Computed values

* tetragonal Ag2ZnSiTe4 (I-4): r2SCAN+rVV10 nearest neighbours (Si–Te) 2.53 Å, nearest neighbours (Zn–Te) 2.63 Å, nearest neighbours (Ag–Te) 2.75 Å
* SrBiO2Br (Cmcm), Bi on Sr's site: HSE (remark: further charges may be stable) transition level above valence band (+1/0) 3.54 eV, transition level below conduction band (+1/0) 0.72 eV, transition level above valence band (0/-3) 3.81 eV, transition level below conduction band (0/-3) 0.44 eV